| formula | system | functional | remark | ε(+2/+1) − E_VBM, 4H-SiC [eV] |
|---|---|---|---|---|
| silicon vacancy close to the interface between a SiO2 overlayer and 4H-SiC(1-100) | 1.9 Å into the 4H-SiC from interface 1, at a site bonded to 4 C | HISS | one site in one model; the defect moves or rebonds away from this site; its rebonding leaves an atom further out short of a bond; the same calculation in HSE06 missed its lab check | 1.29 |